DFT-PBE gives Ru2 Sn1 Ta1 (Fm-3m, cubic) a largest atom-resolved magnetic moment of 0.24 μB, a μ_0M_s of 0.09 T, a magnitude of the spin polarization at the Fermi level of 28 % and an energy of the lowest non-ferromagnetic order relative to the ferromagnetic state of 0.0 meV per magnetic atom.
DFT-PBE gives Ag1 Cs1 Se1 (P6_3/mmc, hexagonal) a ρ of 5.27 g/cm^3, an E_compound − E_competing phases of 13 meV per atom and a cohesive energy Ec of 2.65 eV/atom.
r2SCAN+U+rVV10 gives Fe1 I6 Nb1 (P-31m, trigonal) a ρ of 5.20 g/cm^3.
PBE0 predicts that Ba2HfSiO6 (Fm-3m) has a magnetization M of 0.00 Bohr magnetons per atom.